TiMnRhGe [F-43m] was studied in DFT-LDA, where its shear modulus (Hill average) equals 110.9 GPa, its Young's modulus (Hill average) equals 288.9 GPa, its elastic constant C11 equals 402.0 GPa, its elastic constant C12 equals 165.6 GPa, its elastic constant C44 equals 106.2 GPa and its Poisson's ratio (Hill average) equals 0.303. La2Mn2O5 [Pbam] was studied in MACE-MPA-0 (machine-learned potential) (remark: doubtful: it relaxed to a cell whose proportions differ from the given one's by over 8%), where its shear modulus (Hill average) equals 27.74 GPa, its Young's modulus (Hill average) equals 73.58 GPa, its Poisson's ratio (Hill average) equals 0.326, its longitudinal speed of sound in a polycrystal equals 4.376 km/s, its transverse speed of sound in a polycrystal equals 2.223 km/s and its elastic Debye temperature equals 298.3 K.